First-principles data

| Formula | Space group | System | Theory | Remark | Result |
|---|---|---|---|---|---|
| NaO (sodium peroxide) | P6<sub>3</sub>/mmc, no. 194 | V<sub>Na</sub><sup>0</sup> (site 2 of 2), periodic cell with 32 atoms | MS-B86bl | - | net spin magnetic moment per cell 1 Bohr magnetons; max. atomic spin moment m<sub>s</sub> 0.139 Bohr magnetons |
| Cs4Cu2SbBi | Amm2 | Zn substituting for Cu, 12.5% Zn | N12 | doubtful | net spin magnetic moment per cell 0.001 Bohr magnetons; max. atomic spin moment m<sub>s</sub> 0.000 Bohr magnetons |
| chalcopyrite silver aluminum diselenide | - | Pd<sub>Ag</sub>, 1-in-10 replacement | AM05 | - | net spin magnetic moment per cell 0.999 Bohr magnetons; max. atomic spin moment m<sub>s</sub> 0.495 Bohr magnetons |
| Ca<sub>4</sub>IrO<sub>6</sub> | R-3c, no. 167 | Nb<sub>Ir</sub>, 1-in-4 replacement | mBEEF | - | net spin magnetic moment per cell 2 Bohr magnetons; max. atomic spin moment m<sub>s</sub> 0.593 Bohr magnetons |
| Be<sub>2</sub>CsI<sub>5</sub> | C2, no. 5 | Te<sub>I</sub> (site 1 of 3), 1-in-20 replacement | WC | - | net spin magnetic moment per cell 1 Bohr magnetons; max. atomic spin moment m<sub>s</sub> 0.319 Bohr magnetons |
| ordered Cs<sub>0.6</sub>Li<sub>0.4</sub>Br | Imm2, no. 44 | V<sub>Br</sub><sup>0</sup> (3-fold site), periodic cell with 30 atoms | GGA-PBEsol | doubtful: it relaxed to a cell whose proportions differ from the given one's by over 8% | net spin magnetic moment per cell 1 Bohr magnetons; max. atomic spin moment m<sub>s</sub> 0.050 Bohr magnetons |
| α-silver gallium oxide | R-3m, no. 166 | Ti<sub>Ag</sub>, 1-in-7 replacement | GGA-PBEsol | doubtful: the moment doesn't fit the electron count, so bands are partly filled on this k-mesh | net spin magnetic moment per cell 2.251 Bohr magnetons; max. atomic spin moment m<sub>s</sub> 1.251 Bohr magnetons |
| MgAl2O4 | Cmcm | C substituting for O (next to 3 Al), 6.25% C | r²SCAN | - | net spin magnetic moment per cell 2 Bohr magnetons |
| F<sub>6</sub>Rb<sub>3</sub>Sb | R3, no. 146 | Zn<sub>Sb</sub>, 1-in-4 replacement | vdW-DF2 | - | net spin magnetic moment per cell 0.999 Bohr magnetons; max. atomic spin moment m<sub>s</sub> 0.086 Bohr magnetons |
| antifluorite magnesium germanide | Fm-3m, no. 225 | Mo<sub>Mg</sub>, 1-in-32 replacement | r²SCAN | - | net spin magnetic moment per cell 4 Bohr magnetons; max. atomic spin moment m<sub>s</sub> 2.560 Bohr magnetons |
| F<sub>2</sub>H<sub>2</sub>Sn | P2<sub>1</sub>, no. 4 | Ga<sub>Sn</sub>, 1-in-6 replacement | GGA-PBEsol | - | net spin magnetic moment per cell 1 Bohr magnetons |
| Li2MnTeO6 | C2 | neutral O vacancy (site 3 of 3), 30-atom cell | GGA-PBEsol | - | net spin magnetic moment per cell 9 Bohr magnetons; max. atomic spin moment m<sub>s</sub> 2.466 Bohr magnetons |
| VMo2CrO6 | R3 | W substituting for Cr, 1 in 4 | vdW-DF-cx | doubtful | net spin magnetic moment per cell 0.002 Bohr magnetons; max. atomic spin moment m<sub>s</sub> 0.001 Bohr magnetons |
| CaPS<sub>3</sub> | P2<sub>1</sub>/c, no. 14 | Ge<sub>P</sub>, 1-in-8 replacement | SOGGA | - | net spin magnetic moment per cell 0.999 Bohr magnetons; max. atomic spin moment m<sub>s</sub> 0.091 Bohr magnetons |
| Al<sub>4</sub>O<sub>8</sub>Ti | C2/m, no. 12 | Pb<sub>Al</sub> (4-fold site), 1-in-12 replacement | AM05 | - | net spin magnetic moment per cell 1 Bohr magnetons; max. atomic spin moment m<sub>s</sub> 0.225 Bohr magnetons |
| Ba<sub>2</sub>O<sub>6</sub>RuTi | P4/mmm, no. 123 | V<sub>O</sub><sup>0</sup> (next to 2 Ru), periodic cell with 40 atoms | HSEsol | - | net spin magnetic moment per cell 8 Bohr magnetons; max. atomic spin moment m<sub>s</sub> 1.397 Bohr magnetons |